Computed values

AlLa3O in Cmcm, Y(La) (15-fold site), 1 in every 18 substituted
functional: HSE12s
DOS near E_F (about ±0.4 eV): 0.666 states/eV per atom

C2Cr2MoNb in P4mm
functional: GGA-PBEsol
DOS near E_F (about ±0.4 eV): 0.637 states/eV per atom
polycrystalline shear modulus in the Voigt-Reuss-Hill approximation: 164.2 GPa
VRH-averaged elastic modulus E: 414.1 GPa
C11: 482.8 GPa
C12: 226.1 GPa
C13: 162.5 GPa

CNbSnV in P-6m2, Va(V)^0, 32 atoms per supercell
functional: GGA-PBEsol
DOS near E_F (about ±0.4 eV): 0.612 states/eV per atom

GaMgSc in P31m, v(Mg)^0, 27 atoms per supercell
functional: rev-vdW-DF2
DOS near E_F (about ±0.4 eV): 0.487 states/eV per atom

AgIrMoW in Pmm2, v(Ag)^0 (next to 4 Ag, 2 Mo and 6 W), 32 atoms per supercell
functional: r²SCAN
DOS near E_F (about ±0.4 eV): 0.741 states/eV per atom

BaPb3 in R-3m
functional: r2SCAN+rVV10
DOS near E_F (about ±0.4 eV): 0.468 states/eV per atom

Au2CuSr in R-3m, Ag(Cu), 1 in every 8 substituted
functional: r²SCAN
DOS near E_F (about ±0.4 eV): 0.267 states/eV per atom

CaLa2Zn in P4/mmm, v(La)^0, 32 atoms per supercell
functional: optPBE-vdW
DOS near E_F (about ±0.4 eV): 1.299 states/eV per atom

B4Co2FeNi in Pm, C(B) (site 3 of 4), 1 in every 16 substituted
functional: GGA-PBEsol
DOS near E_F (about ±0.4 eV): 0.386 states/eV per atom

BaCu2Rh in R3m
functional: r²SCAN
DOS near E_F (about ±0.4 eV): 0.533 states/eV per atom

Ta in Im-3m, Y substituting for Ta, 1 in 32
functional: AM05
DOS near E_F (about ±0.4 eV): 1.324 states/eV per atom

A15 PdV3 in Pm-3n, Zn(V), 4.17% Zn substitution
functional: GGA-PBEsol
DOS near E_F (about ±0.4 eV): 1.211 states/eV per atom